Computed values

Task: estimate the r2SCAN result for AgTeO4 [C2/c].
Answer: electrons per atom (filled shells, O 2p) 5.0 and band centre from the valence band top (filled shells, O 2p) -3.17 eV

Q: What does r2SCAN give for ScRhIrZn [F-43m]?
A: The electrons per atom (filled shells, Zn 3d) is 10 and the band centre from the Fermi level (filled shells, Zn 3d) is -6.71 eV.

Task: estimate the r2SCAN result for Zr₂Ti₃Rh [R-3m].
Answer: electrons per atom (filled shells, Zr 4d) 3.2, band centre from the Fermi level (filled shells, Zr 4d) -1.26 eV, electrons per atom (filled shells, Ti 3d) 2.9, band centre from the Fermi level (filled shells, Ti 3d) -1.32 eV, electrons per atom (filled shells, Rh 4d) 8.3 and band centre from the Fermi level (filled shells, Rh 4d) -3.31 eV

Q: What does r2SCAN give for Cu₂MnGaSe₄ [I-4]?
A: The electrons per atom (filled shells, Ga 4p) is 1.7, the electrons per atom (filled shells, Se 4p) is 4.8 and the band centre from the Fermi level (filled shells, Se 4p) is -3.32 eV.

Q: What does r²SCAN+rVV10 give for Ba₂ZrSeS₃ [Immm]?
A: The electrons per atom (filled shells, Ba 5p) is 6.0, the band centre from the valence band top (filled shells, Ba 5p) is -12.40 eV, the electrons per atom (filled shells, Zr 4d) is 2.7, the electrons per atom (filled shells, Se 4p) is 4.9, the band centre from the valence band top (filled shells, Se 4p) is -2.26 eV and the electrons per atom (filled shells, S 3p) is 5.1.

Q: What does r2SCAN give for Li₂EuSiO₄ [I-42m]?
A: The electrons per atom (filled shells, Eu 5d) is 0.9, the band centre from the valence band top (filled shells, Eu 5d) is -6.83 eV, the electrons per atom (filled shells, Eu 4f) is 7.0, the band centre from the valence band top (filled shells, Eu 4f) is -0.07 eV, the electrons per atom (filled shells, Si 3p) is 0.9 and the band centre from the valence band top (filled shells, Si 3p) is -8.10 eV.

Q: What does r²SCAN+rVV10 give for C₁₇H₁₀Br₂F₂N₆ [P2₁/m]?
A: The electrons per atom (filled shells, C 2p) is 2.7, the band centre from the valence band top (filled shells, C 2p) is -5.31 eV, the electrons per atom (filled shells, H 1s) is 0.7, the band centre from the valence band top (filled shells, H 1s) is -6.45 eV, the electrons per atom (filled shells, N 2p) is 3.0 and the band centre from the valence band top (filled shells, N 2p) is -5.13 eV.

Q: What does r²SCAN+rVV10 give for Cs₂GeCl₅F [I4mm]?
A: The electrons per atom (filled shells, Cs 5p) is 6.0, the band centre from the valence band top (filled shells, Cs 5p) is -5.79 eV, the electrons per atom (filled shells, Ge 4s) is 1.0, the band centre from the valence band top (filled shells, Ge 4s) is -8.73 eV, the electrons per atom (filled shells, Ge 4p) is 1.1 and the band centre from the valence band top (filled shells, Ge 4p) is -3.87 eV.

Q: What does r2SCAN give for RbZnRhF₆ [Imma]?
A: The electrons per atom (filled shells, Rb 4p) is 6.0, the band centre from the valence band top (filled shells, Rb 4p) is -9.59 eV, the electrons per atom (filled shells, Zn 3d) is 9.9, the band centre from the valence band top (filled shells, Zn 3d) is -4.05 eV, the electrons per atom (filled shells, Rh 4d) is 7.1 and the band centre from the valence band top (filled shells, Rh 4d) is -1.92 eV.

Task: estimate the r2SCAN result for SrAu10In [Pmmm].
Answer: electrons per atom (filled shells, Au 5d) 9.8, band centre from the Fermi level (filled shells, Au 5d) -4.52 eV, electrons per atom (filled shells, In 5s) 1.7, band centre from the Fermi level (filled shells, In 5s) -4.61 eV, electrons per atom (filled shells, In 5p) 1.8 and band centre from the Fermi level (filled shells, In 5p) -3.66 eV

Task: estimate the r2SCAN result for Hf₂PtAu₆ [C2/m].
Answer: electrons per atom (filled shells, Hf 5d) 3.0, band centre from the Fermi level (filled shells, Hf 5d) -3.64 eV, electrons per atom (filled shells, Pt 5d) 9.0, band centre from the Fermi level (filled shells, Pt 5d) -3.93 eV, electrons per atom (filled shells, Au 5d) 9.6 and band centre from the Fermi level (filled shells, Au 5d) -5.10 eV

Task: estimate the r2SCAN result for Sr2Zn7F18 [P-1].
Answer: electrons per atom (filled shells, Zn 3d) 10, band centre from the valence band top (filled shells, Zn 3d) -2.86 eV, electrons per atom (filled shells, F 2p) 5.8 and band centre from the valence band top (filled shells, F 2p) -2.64 eV

Task: estimate the r2SCAN result for MgV2O6 [Amm2].
Answer: electrons per atom (filled shells, V 3d) 2.9, band centre from the valence band top (filled shells, V 3d) -3.26 eV, electrons per atom (filled shells, O 2p) 4.8 and band centre from the valence band top (filled shells, O 2p) -2.19 eV

Task: estimate the r²SCAN+rVV10 result for C₈H₅CuN₂O₂ [P2₁/c].
Answer: electrons per atom (filled shells, N 2p) 3.0, band centre from the valence band top (filled shells, N 2p) -6.78 eV, electrons per atom (filled shells, H 1s) 0.6 and band centre from the valence band top (filled shells, H 1s) -7.76 eV

Q: What does r²SCAN+rVV10 give for CsZnSbSe3 [P21/m]?
A: The electrons per atom (filled shells, Cs 5p) is 6.0, the band centre from the valence band top (filled shells, Cs 5p) is -8.40 eV, the electrons per atom (filled shells, Zn 3d) is 10, the band centre from the valence band top (filled shells, Zn 3d) is -6.51 eV, the electrons per atom (filled shells, Sb 5s) is 1.9 and the band centre from the valence band top (filled shells, Sb 5s) is -7.90 eV.

Q: What does r2SCAN give for V4Cr2Ga3N3 [C2/c]?
A: The electrons per atom (filled shells, Ga 4p) is 2.3, the band centre from the Fermi level (filled shells, Ga 4p) is -3.69 eV, the electrons per atom (filled shells, N 2p) is 4.1 and the band centre from the Fermi level (filled shells, N 2p) is -6.29 eV.

Task: estimate the r2SCAN result for Sr₃Mg₂Ag₇ [R-3m].
Answer: electrons per atom (filled shells, Ag 4d) 9.9 and band centre from the Fermi level (filled shells, Ag 4d) -4.96 eV

Q: What does r2SCAN give for Cu₃Au₂Ge [Cmmm]?
A: The electrons per atom (filled shells, Cu 3d) is 9.8, the band centre from the Fermi level (filled shells, Cu 3d) is -2.90 eV, the electrons per atom (filled shells, Au 5d) is 9.7, the band centre from the Fermi level (filled shells, Au 5d) is -4.96 eV, the electrons per atom (filled shells, Ge 4s) is 1.7 and the band centre from the Fermi level (filled shells, Ge 4s) is -8.60 eV.

Q: What does r2SCAN give for Sc₂CuAs [P2₁/m]?
A: The electrons per atom (filled shells, Sc 3d) is 1.9, the band centre from the Fermi level (filled shells, Sc 3d) is -1.83 eV, the electrons per atom (filled shells, Cu 3d) is 9.6, the band centre from the Fermi level (filled shells, Cu 3d) is -3.57 eV, the electrons per atom (filled shells, As 4s) is 1.6 and the band centre from the Fermi level (filled shells, As 4s) is -11.84 eV.

Task: estimate the r²SCAN+rVV10 result for In2SnBi [Pmmn].
Answer: electrons per atom (filled shells, In 5s) 1.3, band centre from the Fermi level (filled shells, In 5s) -4.95 eV, electrons per atom (filled shells, In 5p) 1.8, electrons per atom (filled shells, Sn 5s) 1.5, band centre from the Fermi level (filled shells, Sn 5s) -6.75 eV and electrons per atom (filled shells, Sn 5p) 2.4

Task: estimate the r2SCAN result for Y₆AuSe₂S₃ [C2/m].
Answer: electrons per atom (filled shells, Y 4d) 2.2, electrons per atom (filled shells, Au 5d) 9.5, band centre from the Fermi level (filled shells, Au 5d) -5.40 eV, electrons per atom (filled shells, Se 4p) 4.6, band centre from the Fermi level (filled shells, Se 4p) -4.83 eV and electrons per atom (filled shells, S 3p) 4.7

Task: estimate the r²SCAN+rVV10 result for C₉H₃Co₂FO₆ [C2/c].
Answer: electrons per atom (filled shells, Co 3d) 7.2, band centre from the valence band top (filled shells, Co 3d) -1.93 eV, electrons per atom (filled shells, H 1s) 0.6, band centre from the valence band top (filled shells, H 1s) -6.21 eV, electrons per atom (filled shells, C 2p) 2.3 and band centre from the valence band top (filled shells, C 2p) -5.70 eV

Q: What does r2SCAN give for monoclinic dimagnesium diborate?
A: The electrons per atom (filled shells, B 2p) is 1.1, the band centre from the valence band top (filled shells, B 2p) is -4.53 eV, the electrons per atom (filled shells, O 2p) is 5.1 and the band centre from the valence band top (filled shells, O 2p) is -2.71 eV.

Task: estimate the r²SCAN+rVV10 result for C12H18N6O [C2/c].
Answer: electrons per atom (filled shells, N 2p) 3.4 and band centre from the valence band top (filled shells, N 2p) -4.08 eV

Q: What does r²SCAN+U give for Pb₂Ni(PO₄)₂ [P2₁/c]?
A: The electrons per atom (filled shells, Pb 6s) is 1.9, the band centre from the valence band top (filled shells, Pb 6s) is -5.08 eV, the electrons per atom (filled shells, Pb 6p) is 0.9, the band centre from the valence band top (filled shells, Pb 6p) is -3.56 eV, the electrons per atom (filled shells, Ni 3d) is 8.2 and the band centre from the valence band top (filled shells, Ni 3d) is -2.31 eV.

Q: What does r2SCAN give for Y₃Pt₃InSn₂ [Amm2]?
A: The electrons per atom (filled shells, In 5p) is 2.3, the band centre from the Fermi level (filled shells, In 5p) is -2.72 eV, the electrons per atom (filled shells, Sn 5s) is 1.3, the band centre from the Fermi level (filled shells, Sn 5s) is -7.97 eV, the electrons per atom (filled shells, Sn 5p) is 2.9 and the band centre from the Fermi level (filled shells, Sn 5p) is -3.17 eV.

Task: estimate the r2SCAN result for CmZnAl₃ [I4mm].
Answer: electrons per atom (filled shells, Cm 6d) 2.6, band centre from the Fermi level (filled shells, Cm 6d) -2.73 eV, electrons per atom (filled shells, Cm 5f) 7.1, band centre from the Fermi level (filled shells, Cm 5f) -3.91 eV, electrons per atom (filled shells, Zn 3d) 9.9 and band centre from the Fermi level (filled shells, Zn 3d) -8.15 eV

Task: estimate the r²SCAN+rVV10 result for Fr₂NbNiS₄ [Fddd].
Answer: electrons per atom (filled shells, Ni 3d) 8.6, band centre from the valence band top (filled shells, Ni 3d) -1.83 eV, electrons per atom (filled shells, Nb 4d) 4.0, electrons per atom (filled shells, S 3p) 4.7 and band centre from the valence band top (filled shells, S 3p) -3.05 eV

Task: estimate the r²SCAN+rVV10 result for Tl₂Sn₃Se₆ [C2/m].
Answer: electrons per atom (filled shells, Tl 6s) 1.9, band centre from the Fermi level (filled shells, Tl 6s) -5.25 eV, electrons per atom (filled shells, Tl 6p) 1.1, electrons per atom (filled shells, Sn 5s) 1.5, band centre from the Fermi level (filled shells, Sn 5s) -7.25 eV and electrons per atom (filled shells, Sn 5p) 2.0

Task: estimate the r2SCAN result for BaAu₆Al [R-3m].
Answer: electrons per atom (filled shells, Ba 5p) 6.0, band centre from the Fermi level (filled shells, Ba 5p) -13.63 eV, electrons per atom (filled shells, Au 5d) 9.8, band centre from the Fermi level (filled shells, Au 5d) -4.34 eV, electrons per atom (filled shells, Al 3p) 2.4 and band centre from the Fermi level (filled shells, Al 3p) -3.92 eV

Q: What does r²SCAN+rVV10 give for Gd₄CoI₅ [P-1]?
A: The electrons per atom (filled shells, Gd 5d) is 2.2, the band centre from the Fermi level (filled shells, Gd 5d) is -2.66 eV, the electrons per atom (filled shells, Gd 4f) is 7.1, the band centre from the Fermi level (filled shells, Gd 4f) is -5.90 eV, the electrons per atom (filled shells, Co 3d) is 7.8 and the band centre from the Fermi level (filled shells, Co 3d) is -2.09 eV.

Q: What does r2SCAN give for MgPt3Si2 [C2/m]?
A: The electrons per atom (filled shells, Pt 5d) is 9.0, the band centre from the Fermi level (filled shells, Pt 5d) is -4.34 eV, the electrons per atom (filled shells, Si 3p) is 3.0 and the band centre from the Fermi level (filled shells, Si 3p) is -4.71 eV.